Computed values

1. pristine molybdenum (110) substrate, surface Mo atom (bonded to 10 Mo, and to C of the adsorbate; level with the adsorbate-free surface's top heavy atom; one of 2 alike) beside intact adsorbed NiCp2, coverage 0.89 per nm²: r2SCAN+rVV10 (remark: partly dissociated, with a bond stretched by over 18%; at best metastable, as a reacted form is lower) min. Mo-Mo bond distance 2.64 angstrom, upper end of the Mo–Mo bond-length range 3.16 angstrom, molybdenum–carbon bond distance to the adsorbate 2.40 angstrom